Calculated properties

| crystal | space group | case | theory | remark | E_f [eV] |
|---|---|---|---|---|---|
| Ti₂NbCN₂ | I4mm | neutral missing N atom (next to 4 Nb and 2 Ti), 54-atom cell, chemical potentials of the pure elements | optPBE-vdW | doubtful: it includes the strain energy of another functional's geometry | 2.3 |